Calculated properties

| crystal | space group | system | functional | remark | result |
|---|---|---|---|---|---|
| monoclinic SnPtS4 | #13 | - | LAK | doubtful: it includes the strain energy of another functional's geometry | ΔE_f -0.51 eV atom⁻¹ |
| monoclinic Ti2Hf2O7 | #12 | - | LAK | - | max. atomic spin moment m_s 0.918 μB |
| ScTi2BiO6 | I4mm | - | HSE06 | - | calculated band-gap energy 0.00 eV |
| tetragonal platinum monoboride | #139 | +5.4% shear strain between [110] and [001] | r²SCAN | - | density of electronic states g(E) within roughly 0.2 eV on either side of the Fermi level 0.093 states/eV per atom; strain energy 7.518 meV per atom; shear component of the stress tensor 3.253 GPa |
| SrMg2O3 | Immm | - | TM | - | average electron effective mass 0.39 m₀ |
| tetragonal Ag2CuAl | #123 | on the lattice of Ni2CuAl | HISS | - | density of electronic states g(E) within roughly 0.2 eV on either side of the Fermi level 0.182 states/eV per atom; ⟨v_F⟩ 14.60 10⁵ m/s; single-crystal elastic constant C11 585.0 GPa; single-crystal elastic constant C12 331.0 GPa; single-crystal elastic constant C13 454.1 GPa; single-crystal elastic constant C33 438.8 GPa |
| MoTaS2Se2 | P-6m2 | +1.6% biaxial strain in the (0001) plane | rVV10 | - | density of electronic states g(E) within roughly 0.2 eV on either side of the Fermi level 0.483 states/eV per atom |
| LuScSi2 | Amm2 | - | r²SCAN | - | mass density 6.039 g/cm^3; ⟨d_NN⟩ 2.631 Å; unit cell dimension a 3.704 Å; cell parameter along the b axis 4.070 Å; c 10.07 Å; ⟨d_NN⟩ (Sc site, 7-fold coordination) 2.870 Å |
| orthorhombic Sc5Ga3N8 | #35 | - | LDA | doubtful: it includes the strain energy of another functional's geometry | ΔE_f -1.53 eV atom⁻¹ |
| trigonal In5GaP6 | #156 | - | r2SCAN+D4 | - | calculated smallest direct gap 0.834 eV |
| Cu3AgIn5 | I-4m2 | - | r²SCAN | - | V/N 20.2 Å3/atom |
| orthorhombic HfZr2Pt4Ge4 | #71 | - | PBEsol | - | V/N 16.9 Å3/atom |
| TaNb5C3Te6 | Cm | - | r2SCAN+D3(BJ) | - | calculated band-gap energy 0.00 eV |
| TaMoCN | P3m1 | P3m1 order with 19% unlike pairs | PET-MAD-S 1.6 (machine-learned potential) | - | Debye temperature derived from elastic moduli 571.2 K |
| orthorhombic AlIn3N4 | #38 | - | r²SCAN | - | average electron effective mass 0.12 m₀ |
| ZrPd2Cu | I4/mmm | -1.5% biaxial strain in the (110) plane | r²SCAN | - | density of electronic states g(E) within roughly 0.2 eV on either side of the Fermi level 0.383 states/eV per atom; ⟨v_F⟩ 5.313 10⁵ m/s; strain energy 7.463 meV per atom; average in-plane stress (tensile positive) -5.097 GPa |
| Y3PdIn5 | P-62m | -0.75% uniaxial strain along [1-100] | PBEsol | - | V/N 23.2 Å3/atom |
| monoclinic Ti4N5 | #12 | - | r²SCAN | - | density of electronic states g(E) within roughly 0.2 eV on either side of the Fermi level 0.227 states/eV per atom |
| Cr3P4 | Immm | - | PBEsol | - | density of electronic states g(E) within roughly 0.2 eV on either side of the Fermi level 0.551 states/eV per atom |
| tetragonal YLu2Ag3 | #123 | - | r²SCAN | - | mass density 9.277 g/cm^3; ⟨d_NN⟩ 3.072 Å; unit cell dimension a 3.580 Å; c 10.65 Å; ⟨d_NN⟩ (Ag site, 14-fold coordination) 3.297 Å |
| Heusler FeCo2Ga | - | - | mBEEF | - | density of electronic states g(E) within roughly 0.2 eV on either side of the Fermi level 0.333 states/eV per atom; ⟨v_F⟩ 5.317 10⁵ m/s; DOS spin polarization near E_F 18.29 %; max. atomic spin moment m_s 2.865 μB |
| Li2MgPbS4 | I-4 | - | mBEEF | doubtful: it includes the strain energy of another functional's geometry | ΔE_f -1.08 eV atom⁻¹ |
| tetragonal Zr4MoN4 | #87 | +1.5% biaxial strain in the (001) plane, other dimensions held | MS-PBEl | - | density of electronic states g(E) within roughly 0.2 eV on either side of the Fermi level 0.269 states/eV per atom; strain energy 9.636 meV per atom; average in-plane stress (tensile positive) 8.252 GPa |
| tetragonal CoNi6Sb | #123 | - | PBEsol | - | net spin moment 0.51 μB/atom |
| triclinic C12H8Br2AuN4 | #2 | at 2.5 GPa | r2SCAN+D3(BJ) | doubtful: the average over energy may be far from the value at the Fermi level itself, and can even change the other way | density of electronic states g(E) within roughly 0.4 eV on either side of the Fermi level 0.104 states/eV per atom |
| Pb4SSe2Te | P2/m | - | RS-DDH+SOC | doubtful: the k-mesh, or the interpolation on it, may be too coarse | calculated band-gap energy 0.25 eV |
| rhombohedral Li2InBiBr6 | #148 | - | TM | - | V/N 32.0 Å3/atom |
| cubic nickel digermanide | #225 | - | PET-OMat-S (machine-learned potential) | without LO-TO splitting | highest phonon wavenumber at q = 0 (without LO–TO splitting) 199 cm⁻¹ |
| rhombohedral NiAlAsSe | #160 | - | LDA | - | density of electronic states g(E) within roughly 0.2 eV on either side of the Fermi level 0.690 states/eV per atom; ⟨v_F⟩ 4.175 10⁵ m/s |
| Rb3NaAu2Sb2 | Pm | - | PBEsol | - | V/N 33.7 Å3/atom |
| monoclinic Ge8Cd2SeS5Te4 | #8 | - | r²SCAN | - | V/N 24.3 Å3/atom |
| rhombohedral Sc2S2Se | #166 | - | rev-vdW-DF2 | - | average electron effective mass 0.77 m₀ |